First-principles data

| compound | system | method | remark | core-level F 1s binding-energy shift (relative to F bonded to C in gaseous Hhfac, a mean over 3 such atoms) [eV] |
|---|---|---|---|---|
| bare monoclinic HfO2(001) | F atom (bonded to C, and to Hf of the surface) of intact adsorbed hexafluoroacetylacetone (enol), coverage 0.95 per nm² | HSE06 ΔSCF on r2SCAN+rVV10 geometries | not checked against measurements; the surface is metastable, as it has a lower form; at best metastable, as a reacted form is lower; a bond of the surface opens | -0.64 |